Computed values

According to LAK on r2SCAN geometries, a Ga atom (bonded to 4 O; 3.92 Å from the defect) at interstitial H (charge -1; as a hydroxyl; nearest metals In at 2.6 Å, In at 2.7 Å, In at 2.7 Å, In at 2.8 Å and In at 2.9 Å) in a-InGaZnO (In:Ga:Zn = 2:3:1) (remark: such values missed their lab check; a learned potential made the glass; it may ionize in a larger cell; metals trap two of the electrons, and in HSE06 such forms are almost never as stable as charge +1; includes a lasting rearrangement of the glass) has a ⁷¹Ga quadrupolar coupling constant C_Q of -12.4 MHz.
At the LAK on r2SCAN geometries level, a Ga atom (bonded to 5 O; 3.57 Å from the defect) at interstitial H (charge +1; as a hydroxyl; nearest metals Ga at 2.5 Å, In at 2.6 Å, Ga at 2.6 Å, Ga at 2.7 Å and In at 2.8 Å) in amorphous In-Ga oxide (In:Ga = 1:5) (remark: such values missed their lab check; a learned potential made the glass) shows a ⁷¹Ga quadrupolar coupling constant C_Q of 14.4 MHz.
According to LAK on r2SCAN geometries, a Ga atom (bonded to 4 O; to 5 O without the defect; 3.87 Å from the defect) at an O vacancy (charge +2; the missing O was bonded to 2 Ga and 1 Zn; nearest metals Ga at 1.8 Å, Zn at 2.4 Å, Ga at 2.5 Å, Ga at 3.2 Å and Ga at 3.5 Å) in amorphous Ga-Zn mixed oxide with a molar Ga-to-Zn ratio of 5:1 (remark: such values missed their lab check; a learned potential made the glass; the sign means little, as η is near 1) has a ⁷¹Ga quadrupolar coupling constant C_Q of -25.0 MHz.
According to r2SCAN, a Ga atom (bonded to 4 O; 3.37 Å from the defect) at interstitial H (charge +1; as a hydroxyl; nearest metals Zn at 2.3 Å, Zn at 2.5 Å, Ga at 2.7 Å, Ga at 3.0 Å and In at 3.0 Å) in a-InGaZnO4 (cooling rate 270 K/ps) (remark: such values missed their lab check; a learned potential made the glass) has a ⁷¹Ga quadrupolar coupling constant C_Q of -17.2 MHz and a η (EFG) of 0.80.
At the HSE06 on r2SCAN geometries level, a Ga atom (bonded to 4 O at 1.84 to 1.91 Å) in a-InGaZnO (In:Ga:Zn = 1:3:2) (quenched sample no. 8, free of defects) (remark: such values missed their lab check; a learned potential made the glass) shows a ⁷¹Ga quadrupolar coupling constant C_Q of 18.9 MHz.
At the r2SCAN level, a Ga atom (bonded to 4 O; 2.97 Å from the defect) at an O vacancy holding one H (charge +1; as H on metal; the missing O was bonded to 3 In and 1 Zn; nearest metals In at 2.0 Å, Zn at 2.0 Å, In at 2.3 Å, In at 2.4 Å and Ga at 3.2 Å) in amorphous In-Ga-Zn oxide (In:Ga:Zn = 2:1:1) (remark: such values missed their lab check; a learned potential made the glass; the sign means little, as η is near 1) shows a ⁷¹Ga quadrupolar coupling constant C_Q of -14.8 MHz and a η (EFG) of 0.95.
According to HSE06 on r2SCAN geometries, a Ga atom (bonded to 5 O at 1.83 to 2.13 Å) in a-InGaZnO (In:Ga:Zn = 10:1:1) (quenched sample no. 7, free of defects) (remark: such values missed their lab check; a learned potential made the glass; the sign means little, as η is near 1) has a ⁷¹Ga quadrupolar coupling constant C_Q of 16.7 MHz.
According to r2SCAN, a Ga atom (bonded to 5 O at 1.89 to 2.08 Å) in a-InGaZnO (In:Ga:Zn = 1:4:1) (quenched sample no. 6, free of defects) (remark: such values missed their lab check; a learned potential made the glass; the sign means little, as η is near 1) has a ⁷¹Ga quadrupolar coupling constant C_Q of 10.1 MHz and a η (EFG) of 0.97.
At the r2SCAN level, a Ga atom (bonded to 4 O; 3.25 Å from the defect) at an O vacancy (charge +2; the missing O was bonded to 2 In and 1 Ga; nearest metals Ga at 2.0 Å, In at 2.4 Å, In at 2.4 Å, Zn at 3.1 Å and Ga at 3.3 Å) in amorphous In-Ga-Zn oxide (In:Ga:Zn = 2:1:2) (remark: such values missed their lab check; a learned potential made the glass) shows a ⁷¹Ga quadrupolar coupling constant C_Q of 14.5 MHz and a η (EFG) of 0.29.
According to r2SCAN, a Ga atom (bonded to 4 O; 2.36 Å from the defect) at interstitial H (charge -1; as a hydroxyl; nearest metals Ga at 2.4 Å, Ga at 2.6 Å, Ga at 2.9 Å, Zn at 3.0 Å and Ga at 3.1 Å) in amorphous Ga-Zn oxide (Ga:Zn = 2:1) (remark: such values missed their lab check; a learned potential made the glass; metals trap two of the electrons) has a ⁷¹Ga quadrupolar coupling constant C_Q of 10.7 MHz and a η (EFG) of 0.62.
According to r2SCAN, a Ga atom (bonded to 4 O at 1.81 to 1.89 Å) in a-InGaZnO (In:Ga:Zn = 1:3:6) (quenched sample no. 6, free of defects) (remark: such values missed their lab check; a learned potential made the glass) has a ⁷¹Ga quadrupolar coupling constant C_Q of 17.6 MHz and a η (EFG) of 0.14.
According to HSE06 on r2SCAN geometries, a Ga atom (bonded to 4 O; 2.29 Å from the defect) at an O vacancy (charge +2; the missing O was bonded to 2 In, 1 Ga and 1 Zn; nearest metals Zn at 2.2 Å, Ga at 2.3 Å, In at 2.5 Å, In at 2.5 Å and Ga at 3.2 Å) in amorphous In-Ga-Zn oxide (In:Ga:Zn = 4:1:1) (remark: such values missed their lab check; a learned potential made the glass; includes a lasting rearrangement of the glass) has a ⁷¹Ga quadrupolar coupling constant C_Q of 17.7 MHz.